Computed values

When Mg8Rh2Ag in Cmmm is calculated with r2SCAN, the resistivity times mean free path along worst axis is 19.8 ×10⁻¹⁶ Ω m². When Rb2NbSCl5 in I4mm is calculated with HSE06, the calculated band gap is 2.89 eV. When CaLa5Bi6 in C2/m is calculated with r2SCAN+rVV10, the elastic constant (C44) is 37.6 GPa, the elastic constant (C55) is 37.0 GPa, the elastic constant (C66) is 25.1 GPa, the elastic constant (C15) is -17.2 GPa, the elastic constant (C25) is 17.4 GPa and the elastic constant (C35) is -0.1 GPa. When MgCu3P2 in C2/m is calculated with r2SCAN, the resistivity times mean free path along worst axis is 30.5 ×10⁻¹⁶ Ω m². We ran r2SCAN on MgZn(TeO3)2 in C2/c and found that its electron mass (at 7° from a) is 0.67 m_e, its electron mass (along b) is 1.5 m_e and its electron mass (at 7° from the normal to the ab plane) is 12 m_e. We ran r2SCAN on Sc3Ni4P4 in Immm and found that its mean interband ε2 from 800 to 2500 nm is 22. When ScMnCuSi2 in I-4m2 is calculated with r2SCAN, the magnon bandwidth is 157 meV. We ran r2SCAN + spin-orbit coupling on AgTaO3 in R3c and found that its valence spin splitting is 10 meV, its conduction spin splitting is 0.00 meV and its conduction spin splitting coefficient α is 0.15 eV Å. When Ti10BBi6 in P-31m is calculated with r2SCAN, the nearest neighbours (Ti–B) is 2.25 Å, the nearest neighbours (Ti–Ti) is 2.80 Å and the nearest neighbours (Ti–Bi) is 2.81 Å. When Li3PuS3 in R-3 is calculated with r2SCAN shifted to the HSE06 gap, the refractive index at 589 nm (across c) is 2.24 and the refractive index at 589 nm (along c) is 2.18. When YMgSc4Se8 in R3m is calculated with r2SCAN+rVV10, the calculated band gap is 0.00 eV. When Sc3IrGa3 in C2/m is calculated with r2SCAN, the energy of formation is -0.78 eV per atom.